[SevenNet-l3i5 (machine-learned potential)] trigonal Li2AuCl3 (space group P-3m1, trigonal): formation energy from the elements = -1.14 eV per atom
[DFT-PBEsol] trigonal ZnSiN2 (space group P3m1, trigonal), -1% uniaxial strain along [0001]: strain energy per atom = 1.242 meV per atom, applied uniaxial stress (σ > 0 for tension) = -3.675 GPa